Calculated properties

Task: estimate the HSE06 (partly with r2SCAN force constants) + T-matrix and Boltzmann transport result for B on Si's site in 3C-SiC in F-43m (charge -1, no free-carrier scattering, 1e20 defects/cm³) (remark: the same calculation in r2SCAN missed its lab check on dopants that give free carriers; the defect's scattering is probably a little low).
Answer: reduction of the lattice thermal conductivity at 300 K 19 % and added thermal resistivity at 300 K 0.44 m K/kW

Task: estimate the r2SCAN + T-matrix and Boltzmann transport result for a La_Zn center in IGZO (ZnInGaO4) in R3m (ordered structure, charge state +1, phonon-carrier scattering neglected, defect concentration 1×10²⁰ cm⁻³, directionally averaged) (remark: this method missed its lab check on dopants that give free carriers; the defect's scattering is probably a little low; the real, disordered material conducts heat much less well; probably a little high, from the phonon mesh).
Answer: reduction of the lattice thermal conductivity at 300 K 42 % and added thermal resistivity at 300 K 30 m K/kW